Calculated properties

RPBE//r2SCAN+rVV10 gives the etch step *In + *OH + HF(g) + H2O(g) → *In-F + H2O(g) + H2O(g) (HF turning OH into H2O, with H2O as the proton's relay, with its F going to In) on amorphous InGaZnO4 surface with an OH density of 6.9 nm⁻² (1.16 nm² supercell) (remark: not checked against measurements; a barrierless path may exist; a higher saddle may lie on the way; one patch of a glass that a learned potential made; the saddle covers only a later part of the step; the surface is metastable, as it has a lower form) a ΔE‡ relative to the adsorbed state of 0.21 eV, an ETS relative to the separated reactants of -0.93 eV and a highest overall barrier between any state and a later state, with the desorption step counted of 0.52 eV.
transition-state theory on ωB97M-V//r2SCAN+rVV10 predicts that the reaction Mo(NtBu)2(NMe2)* + H2 → MoH(NtBu)2* + HNMe2 on methylated amorphous SiO2 (a model of SiOCH), with 2.8 Si-CH3 and 1.4 OH per nm², carrying the product of O-H* + Mo(NtBu)2(NMe2)2 → O-Mo(NtBu)2(NMe2)* + HNMe2 (supercell area 1.45 nm², p_gas = 10 Pa) (remark: not checked against measurements; one patch of a glass that a learned potential made; the reference surface relaxed to a lower form; the slab may have a lower form) has a log10 of the net turnover frequency in s⁻¹ at 150 °C, neglecting competing reactions of -13.8, a log10 of the net turnover frequency in s⁻¹ at 250 °C, neglecting competing reactions of -10.7, a log10 of the net turnover frequency in s⁻¹ at 350 °C, neglecting competing reactions of -8.6 and a log10 of the net turnover frequency in s⁻¹ at 450 °C, neglecting competing reactions of -7.0.